{"formula": "hydroxylated hexagonal La2O3(0001) with a surface OH concentration of 10.0 × 10¹⁴ cm⁻²", "case": "Mo atom (bonded to 2 O and 2 Cl, and to 2 O of the surface) of intact adsorbed MoO2Cl2, coverage 0.83 per nm²", "xc": "PBEsol ΔSCF on r²SCAN+rVV10 geometries", "remark": "not checked against measurements; one of several forms of this termination; the surface is metastable, as it has a lower form; partly dissociated, with a bond stretched by over 18%; a bond of the surface opens; a little less sure, as it converged slowly; less sure for a transition metal in a compound", "Mo 3d5/2 core-level shift relative to Mo bonded to 2 O and 2 Cl in gas-phase MoO2Cl2 [eV]": -3.71}
{"formula": "fluorinated wurtzite-phase ZnO(10-10) carrying 11.9 F/nm²", "case": "Mo atom (bonded to 6 F, and to O of the surface) of intact adsorbed MoF6, coverage 0.75 per nm²", "xc": "r²SCAN ΔSCF on r²SCAN+rVV10 geometries", "remark": "not checked against measurements; the surface is metastable, as it has a lower form; partly dissociated, with a bond stretched by over 18%; at best metastable, as a reacted form is lower; a bond of the surface opens; less sure, as electrons probably drifted into a level that the hole pulls down; less sure for a transition metal in a compound", "shift in Mo 3d5/2 core ionisation energy relative to molybdenum attached to 6 F in MoF6 gas [eV]": -2.57, "Mo 3d5/2 core-level shift minus its initial-state part, relative to Mo bonded to 6 F in gas-phase MoF6 [eV]": -1.95}